Calculated properties

When Y2MgMnO6 [P21/c] (at 300 kelvin) is calculated with r2SCAN+U, the median phonon MFP for thermal transport is 64 nm, the median group velocity vg of the heat carriers is 3.9 km/s and the median lifetime of the phonons responsible for heat conduction is 12 ps.